DFT results

[GGA-PBE] rhombohedral CrMnLiCl₆ (R3): magnetization M = 0.22 μB/atom
[r²SCAN] tetragonal Mn₂RbAsO (I4mm): maximum local magnetic moment = 3.68 Bohr magnetons, spontaneous magnetization = 0.00 T, energetic preference for ferromagnetism over the lowest-lying alternative ordering = -468.1 meV per magnetic atom